First-principles data

MnNi$_6$As (space group No. 123) / DFT-r2SCAN / elongation of the crystal's equilibrium form: 1.08 / flatness of the Wulff polyhedron: 1 / largest {hkl} Wulff area fraction: 51 % / Wulff-averaged surface energy: 1.85 J m⁻² / energy of formation for a particle 5 nanometres in size: 0.001 eV per atom / sphericity of the equilibrium crystal shape: 0.94
Ba$_3$In(BO$_3$)$_3$ (space group No. 148) / DFT-r2SCAN / elongation of the crystal's equilibrium form: 1.21 / flatness of the Wulff polyhedron: 1 / largest {hkl} Wulff area fraction: 46 % / Wulff-averaged surface energy: 0.86 J m⁻² / energy of formation for a particle 5 nanometres in size: -2.737 eV per atom / sphericity of the equilibrium crystal shape: 0.915
Ti$_4$CN (space group No. 14) / DFT-r2SCAN / elongation of the crystal's equilibrium form: 1.07 / flatness of the Wulff polyhedron: 1.001 / Wulff-averaged surface energy: 2.63 J m⁻² / energy of formation for a particle 5 nanometres in size: -0.847 eV per atom / sphericity of the equilibrium crystal shape: 0.95
Hf$_2$AsTe$_2$ (space group No. 166) / r2SCAN+D4 / elongation of the crystal's equilibrium form: 1 / flatness of the Wulff polyhedron: 5.01 / largest {hkl} Wulff area fraction: 69 % / Wulff-averaged surface energy: 0.30 J m⁻² / energy of formation for a particle 5 nanometres in size: -0.969 eV per atom / sphericity of the equilibrium crystal shape: 0.61
La$_4$ZrN$_4$ (space group No. 166) / DFT-r2SCAN / elongation of the crystal's equilibrium form: 1 / flatness of the Wulff polyhedron: 1.16 / largest {hkl} Wulff area fraction: 49 % / Wulff-averaged surface energy: 0.695 J m⁻² / energy of formation for a particle 5 nanometres in size: -1.302 eV per atom / sphericity of the equilibrium crystal shape: 0.87
CaMg$_5$ (space group No. 189) / DFT-r2SCAN / elongation of the crystal's equilibrium form: 1.02 / flatness of the Wulff polyhedron: 1 / largest {hkl} Wulff area fraction: 42 % / Wulff-averaged surface energy: 0.70 J m⁻² / energy of formation for a particle 5 nanometres in size: 0.117 eV per atom / sphericity of the equilibrium crystal shape: 0.96
Ti$_6$AuZn (space group No. 200) / r2SCAN+rVV10 / elongation of the crystal's equilibrium form: 1 / flatness of the Wulff polyhedron: 1 / Wulff-averaged surface energy: 2.26 J m⁻² / energy of formation for a particle 5 nanometres in size: 0.028 eV per atom / sphericity of the equilibrium crystal shape: 0.97
Y6Se2S3 (space group C2/m) / DFT-r2SCAN / elongation of the crystal's equilibrium form: 1 / flatness of the Wulff polyhedron: 1.005 / largest {hkl} Wulff area fraction: 66 % / Wulff-averaged surface energy: 0.66 J m⁻² / energy of formation for a particle 5 nanometres in size: -1.818 eV per atom / sphericity of the equilibrium crystal shape: 0.81
Li$_4$MgAl (space group No. 71) / r2SCAN+rVV10 / elongation of the crystal's equilibrium form: 1.07 / flatness of the Wulff polyhedron: 1.04 / Wulff-averaged surface energy: 0.75 J m⁻² / energy of formation for a particle 5 nanometres in size: 0.025 eV per atom / sphericity of the equilibrium crystal shape: 0.97
Gd$_2$AgO$_4$ (space group No. 64) / DFT-r2SCAN / elongation of the crystal's equilibrium form: 1.02 / flatness of the Wulff polyhedron: 1.21 / largest {hkl} Wulff area fraction: 70 % / Wulff-averaged surface energy: 1.06 J m⁻² / energy of formation for a particle 5 nanometres in size: -2.595 eV per atom / sphericity of the equilibrium crystal shape: 0.911
Li$_3$Ga$_{14}$ (space group No. 160) / r2SCAN+rVV10 (remark: with most of the surface rearranged) / elongation of the crystal's equilibrium form: 1 / flatness of the Wulff polyhedron: 1 / largest {hkl} Wulff area fraction: 19 % / Wulff-averaged surface energy: 0.97 J m⁻² / energy of formation for a particle 5 nanometres in size: -0.013 eV per atom / sphericity of the equilibrium crystal shape: 0.98
Pd$_4$H (space group No. 221) / DFT-r2SCAN (remark: with most of the surface rearranged) / elongation of the crystal's equilibrium form: 1 / flatness of the Wulff polyhedron: 1 / largest {hkl} Wulff area fraction: 73 % / Wulff-averaged surface energy: 1.31 J m⁻² / energy of formation for a particle 5 nanometres in size: 0.114 eV per atom / sphericity of the equilibrium crystal shape: 0.92